DFT results

Formula	Space group	System	Method	Remark	Result
Nb<sub>2</sub>Ru	P-3m1	-	r2SCAN	without LO-TO splitting	maximum zone-center phonon frequency (no LO-TO splitting) 246 cm-1
SbSeO	I4/mmm	-	M06-SX	-	calculated lowest direct bandgap 0.960 eV
Cd5HgSe4Te2	P3m1	+1.5% uniaxial strain along [11-20]	PBEsol	without LO-TO splitting	maximum zone-center phonon frequency (no LO-TO splitting) 190 cm-1
Ta2NbMoS8	Pmm2	-	r2SCAN+D3(BJ)	without LO-TO splitting	maximum zone-center phonon frequency (no LO-TO splitting) 407 cm-1
ordered CsSnCl<sub>2.5</sub>I<sub>0.5</sub>	Amm2	biaxial ε<sub>∥</sub> = +2%, (001) plane	M06-2X	-	calculated lowest direct bandgap 4.356 eV
Mg<sub>2</sub>ScSn	P4/mmm	-	LDA	-	mean atomic volume 20.7 Å³ per atom
MgP<sub>2</sub>Sr<sub>2</sub>	Cmc2<sub>1</sub>	-	PBEsol	-	static dielectric constant 15.1
AlRuTa	Cmcm	-	LDA	-	DOS near E<sub>F</sub> (about ±0.2 eV) 0.435 states/eV per atom
ordered Mg<sub>0.5</sub>Cd<sub>0.5</sub>O	R3m	+3.6% biaxial strain in (0001), no Poisson relaxation	r2SCAN	-	calculated lowest direct bandgap 1.171 eV
Cu<sub>2</sub>LaPt<sub>2</sub>	P4/mmm	-	MACE-MPA-0 (machine-learned potential)	-	single-crystal elastic constant C44 21.30 GPa; VRH Poisson's ratio 0.396; longitudinal acoustic velocity (polycrystalline average) 3.434 km/s; isotropic aggregate V<sub>S</sub> 1.425 km/s; Debye temperature (elastic) 179.8 K
InPdSrZn<sub>2</sub>	Imm2	-	r2SCAN	-	mean atomic volume 21.8 Å³ per atom
C<sub>2</sub>InSiV<sub>4</sub>	P-6m2	-	r2SCAN+D3(BJ)-ATM	-	DOS near E<sub>F</sub> (about ±0.2 eV) 0.589 states/eV per atom